crystal, system, theory, remark, result
gas-phase ligand-exchange reaction MoO2Cl2 + SiH(CH3)3 → MoH(O)2Cl + SiCl(CH3)3, -, transition-state theory with Eckart tunneling on ωB97M-V//ωB97X-D3(BJ), not checked against measurements, common logarithm of the high-pressure limiting rate coefficient in cm³ molecule⁻¹ s⁻¹ at 100 °C -25.9; common logarithm of the high-pressure limiting rate coefficient in cm³ molecule⁻¹ s⁻¹ at 200 °C -23.6; common logarithm of the high-pressure limiting rate coefficient in cm³ molecule⁻¹ s⁻¹ at 300 °C -22.0; common logarithm of the high-pressure limiting rate coefficient in cm³ molecule⁻¹ s⁻¹ at 400 °C -20.9
gas-phase protolysis Pt(MeCp)(CH3)3 + HI → Pt(CH3)3I + MeCpH, MeCpH: 1-methylcyclopentadiene, transition-state theory with Eckart tunneling on ωB97M-V//ωB97X-D3(BJ), this method missed its lab check on rates, common logarithm of the high-pressure limiting rate coefficient in cm³ molecule⁻¹ s⁻¹ at 100 °C -23.9; common logarithm of the high-pressure limiting rate coefficient in cm³ molecule⁻¹ s⁻¹ at 200 °C -21.8; common logarithm of the high-pressure limiting rate coefficient in cm³ molecule⁻¹ s⁻¹ at 300 °C -20.4; common logarithm of the high-pressure limiting rate coefficient in cm³ molecule⁻¹ s⁻¹ at 400 °C -19.4
the gas-phase ligand exchange Nb(CH3O)5 + SiH2Cl2 → Nb(CH3O)4Cl + SiH2ClOCH3, -, transition-state theory with Eckart tunneling on PW6B95-D3(BJ)//ωB97X-D3(BJ), "not checked against measurements; a lower saddle may exist; overstated, as the saddle lies below the reactants", common logarithm of the high-pressure limiting rate coefficient in cm³ molecule⁻¹ s⁻¹ at 100 °C -13.9; common logarithm of the high-pressure limiting rate coefficient in cm³ molecule⁻¹ s⁻¹ at 200 °C -14.4; common logarithm of the high-pressure limiting rate coefficient in cm³ molecule⁻¹ s⁻¹ at 300 °C -14.7; common logarithm of the high-pressure limiting rate coefficient in cm³ molecule⁻¹ s⁻¹ at 400 °C -14.9
gas-phase abstraction reaction of H atoms with ScCl3 to give ScCl2 and HCl, -, transition-state theory with Eckart tunneling on r²SCAN-D4//ωB97X-D3(BJ), "not checked against measurements; in ωB97M-V at 300 °C it's limited by the products' separation, so only an upper bound; overstated, as the saddle lies below the reactants", common logarithm of the high-pressure limiting rate coefficient in cm³ molecule⁻¹ s⁻¹ at 100 °C -19.6; common logarithm of the high-pressure limiting rate coefficient in cm³ molecule⁻¹ s⁻¹ at 200 °C -17.1; common logarithm of the high-pressure limiting rate coefficient in cm³ molecule⁻¹ s⁻¹ at 300 °C -15.4; common logarithm of the high-pressure limiting rate coefficient in cm³ molecule⁻¹ s⁻¹ at 400 °C -14.3
gas-phase ligand exchange Ru(C2H5)Cp(CO)2 + SiH2Cl2 → RuHCp(CO)2 + SiHCl2CH2CH3, -, transition-state theory with Eckart tunneling on r²SCAN-D4//ωB97X-D3(BJ), "not checked against measurements; part of the path wasn't followed, so the barrier may be higher", common logarithm of the high-pressure limiting rate coefficient in cm³ molecule⁻¹ s⁻¹ at 100 °C -40.0; common logarithm of the high-pressure limiting rate coefficient in cm³ molecule⁻¹ s⁻¹ at 200 °C -34.9; common logarithm of the high-pressure limiting rate coefficient in cm³ molecule⁻¹ s⁻¹ at 300 °C -31.5; common logarithm of the high-pressure limiting rate coefficient in cm³ molecule⁻¹ s⁻¹ at 400 °C -29.1
gas-phase ligand exchange Rh(C2H4)2Cp + Al(CH3)3 → Rh(C2H4)2(CH3) + Al(CH3)2Cp, -, transition-state theory with Eckart tunneling on ωB97M-V//ωB97X-D3(BJ), not checked against measurements, common logarithm of the high-pressure limiting rate coefficient in cm³ molecule⁻¹ s⁻¹ at 100 °C -28.7; common logarithm of the high-pressure limiting rate coefficient in cm³ molecule⁻¹ s⁻¹ at 200 °C -26.1; common logarithm of the high-pressure limiting rate coefficient in cm³ molecule⁻¹ s⁻¹ at 300 °C -24.3; common logarithm of the high-pressure limiting rate coefficient in cm³ molecule⁻¹ s⁻¹ at 400 °C -23.1
the gas-phase ligand exchange Ru(EtCp)2 + Al(CH3)3 → Ru(EtCp)(CH3) + Al(EtCp)(CH3)2, -, transition-state theory with Eckart tunneling on ωB97M-V//ωB97X-D3(BJ), "not checked against measurements; in ωB97M-V at 300 °C it's limited by the products' separation, so only an upper bound", common logarithm of the high-pressure limiting rate coefficient in cm³ molecule⁻¹ s⁻¹ at 100 °C -49.8; common logarithm of the high-pressure limiting rate coefficient in cm³ molecule⁻¹ s⁻¹ at 200 °C -40.8; common logarithm of the high-pressure limiting rate coefficient in cm³ molecule⁻¹ s⁻¹ at 300 °C -35.0; common logarithm of the high-pressure limiting rate coefficient in cm³ molecule⁻¹ s⁻¹ at 400 °C -31.6
gas-phase proton-transfer reaction SiCl(CH3)3 + N2H4 → Si(CH3)3(NHNH2) + HCl, -, transition-state theory with Eckart tunneling on ωB97M-V//ωB97X-D3(BJ), this method missed its lab check on rates, common logarithm of the high-pressure limiting rate coefficient in cm³ molecule⁻¹ s⁻¹ at 100 °C -24.9; common logarithm of the high-pressure limiting rate coefficient in cm³ molecule⁻¹ s⁻¹ at 200 °C -22.7; common logarithm of the high-pressure limiting rate coefficient in cm³ molecule⁻¹ s⁻¹ at 300 °C -21.3; common logarithm of the high-pressure limiting rate coefficient in cm³ molecule⁻¹ s⁻¹ at 400 °C -20.3
gas-phase reaction MoF6 + Si(NH2)(OSiH3)3 → Mo(NHSi(OSiH3)3)F5 + HF, second reactant: a molecular model of an amino group on oxide; surface modeled: silicon oxynitride, transition-state theory with Eckart tunneling on PBE0-D3(BJ)//ωB97X-D3(BJ), not checked against measurements, common logarithm of the high-pressure limiting rate coefficient in cm³ molecule⁻¹ s⁻¹ at 100 °C -25.9; common logarithm of the high-pressure limiting rate coefficient in cm³ molecule⁻¹ s⁻¹ at 200 °C -23.9; common logarithm of the high-pressure limiting rate coefficient in cm³ molecule⁻¹ s⁻¹ at 300 °C -22.7; common logarithm of the high-pressure limiting rate coefficient in cm³ molecule⁻¹ s⁻¹ at 400 °C -21.8
gas-phase ligand-exchange reaction SnCl4 + SiH2Cl2 → SnHCl3 + SiHCl3, -, transition-state theory with Eckart tunneling on ωB97M-V//ωB97X-D3(BJ), not checked against measurements, common logarithm of the high-pressure limiting rate coefficient in cm³ molecule⁻¹ s⁻¹ at 100 °C -33.6; common logarithm of the high-pressure limiting rate coefficient in cm³ molecule⁻¹ s⁻¹ at 200 °C -29.7; common logarithm of the high-pressure limiting rate coefficient in cm³ molecule⁻¹ s⁻¹ at 300 °C -27.1; common logarithm of the high-pressure limiting rate coefficient in cm³ molecule⁻¹ s⁻¹ at 400 °C -25.3
the gas-phase ligand exchange TaF5 + Si2H6 → TaHF4 + SiH3SiH2F, -, transition-state theory with Eckart tunneling on CCSD(T)//ωB97X-D3(BJ), "not checked against measurements; its basis overbinds saddles with such heavy atoms, so the barrier is probably too low", common logarithm of the high-pressure limiting rate coefficient in cm³ molecule⁻¹ s⁻¹ at 100 °C -23.9; common logarithm of the high-pressure limiting rate coefficient in cm³ molecule⁻¹ s⁻¹ at 200 °C -21.9; common logarithm of the high-pressure limiting rate coefficient in cm³ molecule⁻¹ s⁻¹ at 300 °C -20.5; common logarithm of the high-pressure limiting rate coefficient in cm³ molecule⁻¹ s⁻¹ at 400 °C -19.5
gas-phase reaction MoO2Br2 + SiH(OSiH3)3 → Mo(OSi(OSiH3)3)(OH)Br2, second reactant: a molecular model of a hydride; surface modeled: silica, transition-state theory with Eckart tunneling on ωB97M-V//ωB97X-D3(BJ), "not checked against measurements; needs a change of spin, so may be far slower", log10 of the HPL rate coefficient (cm³ molecule⁻¹ s⁻¹) on the singlet PES at 100 °C -41.6; log10 of the HPL rate coefficient (cm³ molecule⁻¹ s⁻¹) on the singlet PES at 200 °C -36.3; log10 of the HPL rate coefficient (cm³ molecule⁻¹ s⁻¹) on the singlet PES at 300 °C -32.7; log10 of the HPL rate coefficient (cm³ molecule⁻¹ s⁻¹) on the singlet PES at 400 °C -30.2